First-principles data

crystal  symmetry  method  remark  highest zone-center phonon [cm-1]
La1 Li1 Te2  R-3m  MACE-MPA-0+D3(BJ) (machine-learned potential)  without LO-TO splitting  215
Li1 O8 P3  C2/m  DFT (PBEsol)  without LO-TO splitting  1278